Simulation summary

Calculations on a surface Si atom (bonded to F and 2 Si, and to C of the adsorbate; 1.4 Å below the adsorbate-free surface's top heavy atom) beside reacted CO2 (inserted into a surface Si-Si bond) on dimerized Si(100) (2×1) with a monolayer of F, one on each dimer atom (coverage 0.85 per nm²) with PBEsol ΔSCF on r2SCAN+rVV10 geometries (remark: other products may be lower) yield a Si 2p3/2 core ionization energy (relative to the vacuum level of the surface with no adsorbate, calibrated using one experimental peak) of 106.91 eV and a Si 2p3/2 binding energy shift relative to the substrate peak of 1.27 eV. Calculations on a surface Si atom (bonded to 3 N, and to Si of the adsorbate; 0.1 Å below the adsorbate-free surface's top heavy atom) beside the adsorbed product of the step SiCl3* → SiCl2* + Cl* (earlier: Si2Cl6 dissociates at its bond to SiCl3; SiCl3 = trichlorosilyl) on pristine β-Si3N4(0001) (coverage 0.67 per nm²) with PBEsol ΔSCF on r2SCAN+rVV10 geometries (remark: its lab check passed, but had no case like this; the surface is metastable, as it has a lower form; the product may have lower forms) yield a Si 2p3/2 core ionization energy (relative to the vacuum level of the surface with no adsorbate, calibrated using one experimental peak) of 107.01 eV and a Si 2p3/2 binding energy shift relative to the substrate peak of 0.29 eV.